First-principles data

ωB97X-D3(BJ) predicts that the homogeneous gas-phase protolytic reaction between YCl3 and H2O2 producing Y(OOH)Cl2 and HCl has a Δ_rS(298 K, 1 bar) of -8.2 J/(mol K) and a zero-point vibrational energy contribution to the heat of reaction of -9.8 kJ mol⁻¹.
ωB97X-D3(BJ) gives the gas-phase silylation ZrF4 + SiH2Cl2 → Zr(SiHCl2)F3 + HF (remark: an atom bridges the metal and another atom in the product) a Δ_rS(298 K, 1 bar) of 3.5 J/(mol K) and a zero-point vibrational energy contribution to the heat of reaction of -2.3 kJ mol⁻¹.
ωB97X-D3(BJ) predicts that the bimolecular gas-phase exchange SiF3CH2CH3 + Zn(C2H5)2 → SiF2(CH2CH3)2 + Zn(C2H5)F has a Δ_rS(298 K, 1 bar) of -8.4 J/(mol K) and a zero-point vibrational energy contribution to the heat of reaction of 1.4 kJ mol⁻¹.
ωB97X-D3(BJ) gives the Al(C2H4)(C2H5)2 + OH abstraction channel of the gas-phase O + Al(C2H5)3 reaction a Δ_rS(298 K, 1 bar) of 17.6 J/(mol K) and a zero-point vibrational energy contribution to the heat of reaction of -9.8 kJ mol⁻¹.
ωB97X-D3(BJ) predicts that the gas-phase abstraction ZrF4 + GeH3 → ZrF3 + GeH3F has a Δ_rS(298 K, 1 bar) of 13.4 J/(mol K) and a zero-point vibrational energy contribution to the heat of reaction of 6.5 kJ mol⁻¹.
ωB97X-D3(BJ) predicts that the homogeneous gas-phase protolytic reaction between Ta(CH3)3Cl2 and CH3OH producing Ta(CH3O)(CH3)2Cl2 and CH4 has a Δ_rS(298 K, 1 bar) of -15.7 J/(mol K) and a zero-point vibrational energy contribution to the heat of reaction of 2.1 kJ mol⁻¹.
ωB97X-D3(BJ) predicts that the gas-phase abstraction Ru(EtCp)2 + F → Ru(cyclo[C(CHCH3)CHCHCHCH])(EtCp) + HF has a Δ_rS(298 K, 1 bar) of 33.7 J/(mol K) and a zero-point vibrational energy contribution to the heat of reaction of -13.8 kJ mol⁻¹.
ωB97X-D3(BJ) predicts that gas-phase RuOF4 + CH3CH(CH3)OH ⟶ RuO(CH3CH(CH3)O)F3 + HF has a Δ_rS(298 K, 1 bar) of -29.3 J/(mol K) and a zero-point vibrational energy contribution to the heat of reaction of -5.7 kJ mol⁻¹.
ωB97X-D3(BJ) predicts that the gas-phase protolysis Ti(CH3)2Cp2 + HCl → Ti(CH3)Cp2Cl + CH4 has a Δ_rS(298 K, 1 bar) of -2.8 J/(mol K) and a zero-point vibrational energy contribution to the heat of reaction of 11.4 kJ mol⁻¹.
ωB97X-D3(BJ) gives the gas-phase protolysis Pt(MeCp)(CH3)2I + HI → Pt(MeCp)(CH3)I2 + CH4 a Δ_rS(298 K, 1 bar) of -10.4 J/(mol K) and a zero-point vibrational energy contribution to the heat of reaction of 7.7 kJ mol⁻¹.
ωB97X-D3(BJ) gives the gas-phase ligand exchange Al(CH3)2Cl + Si(CH3)3(N(CH3)2) → Al(N(CH3)2)(CH3)Cl + Si(CH3)4 a Δ_rS(298 K, 1 bar) of -30.2 J/(mol K) and a zero-point vibrational energy contribution to the heat of reaction of 4.1 kJ mol⁻¹.
ωB97X-D3(BJ) predicts that the ligand-exchange reaction SiHCl3 + Si(CH3)3[N(CH3)2] → SiCl3N(CH3)2 + SiH(CH3)3 in the gas phase has a Δ_rS(298 K, 1 bar) of 0.2 J/(mol K) and a zero-point vibrational energy contribution to the heat of reaction of 0.4 kJ mol⁻¹.